DFT results

ideal, defect-free fcc Cu, uniaxial tension normal to (410) at 0 K, lateral lattice fixed, no shear, minimal cell (slip suppressed)
functional: r²SCAN
mean lateral stress at the highest normal stress, tension positive: 16.3 GPa